DFT results

Zn₂SSe (R3m) | AM05 | volume: 20.9 Å³/atom
NbPtS4 (P2/m), at 2 GPa | GFN1-xTB (tight binding) | volume: 15.8 Å³/atom